Simulation summary

formula	symmetry	system	theory	result	experiment
cubic Laves phase W2Zr	-	-	DFT (PBEsol)	min. optical phonon freq. at Γ (imag. as negative) 134.7 cm^-1; e-ph coupling constant 0.217; mean free path of electrons at 300 K 14.01 nm	-
calcium chloride	#225	-	DFT (PBEsol)	min. optical phonon freq. at Γ (imag. as negative) 161.9 cm^-1	-
TaNb2CN2	P-6m2	-	SevenNet-l3i5 (machine-learned potential)	min. optical phonon freq. at Γ (imag. as negative) 107.2 cm^-1	-
ceria (cerium dioxide)	#225	(001) in-plane biaxial strain of +2%	SevenNet-0 (machine-learned potential)	min. optical phonon freq. at Γ (imag. as negative) 202.9 cm^-1	-
hcp elemental silver	#194	-	DFT (PBE)	min. optical phonon freq. at Γ (imag. as negative) 64.01 cm^-1	-
OP2Si2	#36	-	PET-MAD-S 1.6 (machine-learned potential)	min. optical phonon freq. at Γ (imag. as negative) 105.3 cm^-1; orientation-averaged phonon thermal conductivity at 300 K 31.94 W m⁻¹ K⁻¹; average lattice thermal conductivity of the isotopically pure crystal at 300 K 32.19 W m⁻¹ K⁻¹	-
silicon carbide	#156	-1% strain applied along the [1-100] axis	DFT (PBEsol)	min. optical phonon freq. at Γ (imag. as negative) 173.4 cm^-1; orientation-averaged phonon thermal conductivity at 300 K 309.6 W m⁻¹ K⁻¹; phonon thermal conductivity perpendicular to the c-axis at 300 K 357.1 W m⁻¹ K⁻¹; phonon thermal conductivity along the c-axis at 300 K 214.7 W m⁻¹ K⁻¹; average lattice thermal conductivity of the isotopically pure crystal at 300 K 348.3 W m⁻¹ K⁻¹	unstrained SiC (4H, P63mc): thermal conductivity 345 W/(m K) (single crystal, along c, 300 K, semi-insulating); unstrained SiC (6H, P63mc): thermal conductivity 4.9 W/(cm K) (in the basal plane, 298 K); unstrained SiC (hexagonal (listed as wurtzite), P63mc): thermal conductivity 4.9 W/(cm K), or 490 W/(m K)
CuAu-ordered GaAlAs2	P-4m2	-	PBE+D3	min. optical phonon freq. at Γ (imag. as negative) 84.54 cm^-1	-